Simulation summary

At the r2SCAN level, hexagonal Lu2Ni3Si in P6_3/mmc shows a net spin moment of 0.00 μB per atom.
According to r2SCAN, hexagonal Ti4GeN3 in P6_3/mmc has a density ρ of 5.73 g/cm³, an E_hull (compound itself excluded from the hull) of 10 meV/atom, a cohesive energy of 6.24 eV per atom and a total DOS at the Fermi energy of 0.45 per eV per atom.
According to HSE06, orthorhombic Sc2InTe4 in Cmcm has a computed E_gap of 0.00 eV.
According to r2SCAN+rVV10, tetragonal LaSnO in P4/nmm has an enthalpy of formation of -2.35 eV per atom.
According to r2SCAN+rVV10, tetragonal Sr3CdO in P4/mmm has an incompressibility of 40 GPa.
At the r2SCAN+rVV10 level, chalcopyrite AgInTe2 (spin-restricted) shows an enthalpy of formation of -0.33 eV per atom. In the lab, AgInTe2 (I-42d) shows a formation enthalpy of -123 kJ/mol.
According to r2SCAN, hexagonal Sc3IrAl3Si2 in P-62m has an enthalpy of formation of -0.93 eV per atom.
At the HSE06 level, rhombohedral SrHf(BO3)2 in R-3 shows an enthalpy of formation of -3.08 eV per atom.
According to HSE06 with spin-orbit coupling where it matters, averaged at 300 K, over all directions, orthorhombic Ge5Te4S in Imm2 has an average effective mass of holes with the HSE06 hybrid functional of 0.13 m₀.
According to r2SCAN, the (201) facet of tetragonal BaTaO2N in P4/mmm has an E_vac − E_VBM of 4.54 eV.
According to r2SCAN, hexagonal Ta3GaC2 in P6_3/mmc has a minimum site-exchange energy of two unlike atoms of 4.62 eV.
At the r2SCAN+rVV10, without spin-orbit coupling, averaged at 300 K, over all directions level, monoclinic SnTeS in P2_1/c shows an average effective mass of holes of 0.97 m₀.
At the HSE06 level, tetragonal Ag3SbS4 in I-42m shows a computed smallest direct gap of 1.16 eV and a computed electronic band gap E_g with SOC included of 1.14 eV.
According to PBEsol, orthorhombic Ba2CdSe3 in Pnma has a net spin moment of 0.00 μB per atom.
At the r2SCAN level, the (011) facet of triclinic Hg7Zn8SnS16 in P1 shows a surface energy σ of 0.33 J/m².
According to the study of a defect (r2SCAN+rVV10, along one configuration coordinate), As on Se's site in Re3Se4Cl in P-1 has a RT width of the acceptor PL band of 0.12 eV.
According to r2SCAN, magnesite (MgCO3) in R-3c has an ε_STH − ε_VBM of 2.18 eV and a STH binding energy of 0.871 eV.
According to r2SCAN, Ag2MgSnSe4 in I-4 has a density ρ of 5.12 g/cm³, an E_hull (compound itself excluded from the hull) of -6 meV/atom and a cohesive energy of 3.19 eV per atom.
According to r2SCAN+rVV10, La7Ru3 in Pnma has a shear modulus of elasticity of 15 GPa and a Young's modulus of 41 GPa.
According to r2SCAN, orthorhombic Dy2ThSi4 in Immm (remark: 4f levels left out) has a computed E_gap of 0.00 eV.
At the r2SCAN level, hexagonal Ca5Pb3 in P6_3/mcm shows an enthalpy of formation of -0.68 eV per atom.
According to r2SCAN, NaAg3O2 in Ibam has a shear modulus of elasticity of 16 GPa and a Young's modulus of 44 GPa.
At the r2SCANh level, tetragonal CaCuO2 in P4/mmm shows a computed smallest direct gap of 2.40 eV, a density ρ of 4.85 g/cm³ and an E_hull (compound itself excluded from the hull) of 8 meV/atom.
At the r2SCAN level, tetragonal GdAu2 in I4/mmm shows a largest atomic magnetic moment of 7.09 μB, a magnetic polarization J of 0.00 T, an absolute spin polarisation at the Fermi level of 0.00 % and an energy of the lowest non-ferromagnetic order relative to the ferromagnetic state of -8 meV per magnetic atom.
According to r2SCAN+rVV10, the (213) facet of tetragonal Pb2InI5 in I4/mcm has a surface energy σ of 0.25 J/m².
At the r2SCAN+rVV10 level, the (10-12) facet of hexagonal Zr2Se in P6_3/mmc shows a surface energy σ of 1.76 J/m².
According to r2SCAN, the (331) facet of Heusler Pd2ZrAl in Fm-3m has an electron work function of 4.18 eV.
At the r2SCAN+rVV10 level, monoclinic Ca3Al2P4 in C2/c shows a computed smallest direct gap of 1.50 eV.
According to r2SCAN, hexagonal Hf6CoGa2 in P-62m has a density ρ of 12.28 g/cm³, an E_hull (compound itself excluded from the hull) of 11 meV/atom, a cohesive energy of 5.79 eV per atom and a total DOS at the Fermi energy of 1.08 per eV per atom.
According to HSE06, as a correction to r2SCAN+rVV10, the (20-1) facet of monoclinic GeAs in C2/m has an ionization energy I from DFT-HSE06 of 4.75 eV and an E_vac − E_C (HSE06) of 4.02 eV.
According to r2SCAN, monoclinic Pr4Sb3Se in P2/c has an incompressibility of 62 GPa.
At the r2SCAN+rVV10 level, orthorhombic BaIrGa3 in Imma shows an incompressibility of 89 GPa.